With HSE06 at r²SCAN's lattice, we obtain for a hydrogen–vacancy defect pair (H_i–V_O) in sinoite (Si2N2O) (charge -1, C1 symmetry) a H–Si bond length at the defect of 1.547 Å.
Calculations on a hydrogen–nitrogen defect pair (H_i–N_Si) in Si (charge 0, C3v symmetry) with HSE06 at r²SCAN's lattice yield a H–Si bond length at the defect (64-site supercell, single k-point) of 1.473 Å and an average N–Si bond length (3 bonds of the defect N, 64-site supercell, single k-point) of 1.839 Å.